We ran PBEsol on Ba2Ni2SnSbGe4 in Amm2 and found that its lowest ω_opt(Γ) (< 0 if imaginary) is 66.51 cm-1.

We ran r2SCAN on cubic perovskite BaMoO₃ in No. 221 (-2% uniaxial strain along [111]) (remark: without LO-TO splitting) and found that its ω_max(Γ) is 548 cm-1.

When rhombohedral PtF₃ (platinum trifluoride) in No. 167 is calculated with LDA, the density of states N(E) averaged over approximately EF ± 0.2 eV is 0.761 states/eV per atom.

When tetragonal BaGa₆ in No. 123 is calculated with optPBE-vdW, the heat of formation is -0.28 eV/atom.

When monoclinic Au₂In₂Se₃S in No. 6 is calculated with LDA (VWN), the theoretical VBM–CBM gap is 1.22 eV.

When tetragonal ScAgCr₂O₈ in No. 119 (at 5 GPa) is calculated with PBEsol, the volume is 11.7 Å³/atom.

We ran r2SCAN on orthorhombic Cs₂AgTaSe₄ in No. 70 (+2% uniaxial strain along [010], other dimensions held) and found that its total energy per atom referenced to zero strain is 0.900 meV per atom and its uniaxial normal stress (compression negative) is 0.393 GPa.

When tetragonal MgHg₃S₄ in No. 121 is calculated with PET-OMat-S+D3(BJ) (machine-learned potential), the volume is 24.9 Å³/atom.

We ran PBEsol on Li2CuNi5 in I4/mmm and found that its volume is 10.5 Å³/atom.

When tetragonal ZrTiPd in No. 129 (+0.8% biaxial strain in the (001) plane) is calculated with HSE06, the density of states N(E) averaged over approximately EF ± 0.2 eV is 0.549 states/eV per atom, the total energy per atom referenced to zero strain is 0.942 meV per atom and the mean biaxial stress (tension positive) is 1.115 GPa.

When cubic Ra₂MgSeO₆ in No. 225 is calculated with PET-MAD-S 1.6 (machine-learned potential) (remark: without LO-TO splitting), the ω_max(Γ) is 623 cm-1.

We ran r2SCAN on Zr4SeS3 in I4mm and found that its heat of formation is -1.60 eV/atom.

When rhombohedral In₂BAlAs₄ in No. 160 is calculated with LDA (remark: doubtful: it includes the strain energy of another functional's geometry), the heat of formation is 0.01 eV/atom.

We ran HSE06 on RbLi2As in Fm-3m and found that its theoretical VBM–CBM gap is 2.11 eV.

When cubic AuAl in No. 221 is calculated with MS1, the heat of formation is -0.43 eV/atom. Experiment gives AuAl (β) a formation enthalpy of -77.4 kJ/mol.

When L12 TiRh₃ (+1.5% uniaxial strain along [001]) is calculated with PET-OMAD-S (machine-learned potential) (remark: without LO-TO splitting), the ω_max(Γ) is 221 cm-1.

When rhombohedral HgZn₃Se₄ in No. 160 (on the lattice of HgZn3S4) is calculated with HSE06, the theoretical minimum direct band gap is 1.573 eV.

We ran r2SCAN on rhombohedral Be₃Zn₂S₃Se₂ in No. 160 and found that its calculated density is 3.874 g/cm3, its mean nearest-neighbour (NN) spacing is 2.209 Å, its unit-cell parameter a is 3.668 Å, its lattice parameter c is 45.47 Å and its ⟨dNN⟩ (Be site, 4-fold coordination) is 2.203 Å.

When cubic MoRuNiAl in No. 216 is calculated with r2SCAN, the calculated density is 8.687 g/cm3, the mean nearest-neighbour (NN) spacing is 2.599 Å, the unit-cell parameter a is 6.001 Å and the ⟨dNN⟩ (Mo site, 8-fold coordination) is 2.599 Å.

We ran HSE06 on monoclinic CsRbLi₃Br₅ in No. 8 and found that its calculated density is 3.444 g/cm3, its mean nearest-neighbour (NN) spacing is 2.741 Å, its unit-cell parameter a is 15.41 Å, its cell parameter along the b axis is 4.358 Å, its lattice parameter c is 10.14 Å and its lattice parameter β (conventional cell) is 115.3 degrees.

We ran r2SCAN on tetragonal TiTaCd₂ in No. 123 and found that its density of states N(E) averaged over approximately EF ± 0.2 eV is 0.637 states/eV per atom, its ⟨vF⟩ is 4.752 10⁵ m/s, its spin polarization ratio near the Fermi energy is 1.32 % and its maximum site-projected spin moment is 1.108 μ_B.

We ran BLYP on orthorhombic Ru₃Rh in No. 25 and found that its density of states N(E) averaged over approximately EF ± 0.2 eV is 1.034 states/eV per atom and its ⟨vF⟩ is 4.547 10⁵ m/s.

When ZrOsIrAl in F-43m is calculated with PET-OMAD-S+D3(BJ) (machine-learned potential), the bulk modulus B0 is 235 GPa.

We ran HSE06 on monoclinic CaZn₂PCl₃ in No. 6 (on the lattice of CaZn2PBr3) and found that its theoretical minimum direct band gap is 3.067 eV.